Computed values

According to r2SCAN-D4//ωB97X-D3(BJ), the reactant complex of the gas-phase ligand exchange SiH2(CH3)(N(CH3)2) + Al(CH3)3 → SiH(CH3)2(N(CH3)2) + AlH(CH3)2 (S = 0) (remark: not checked against measurements) has a ΔH(298 K) relative to separated reactants of -98.2 kJ/mol.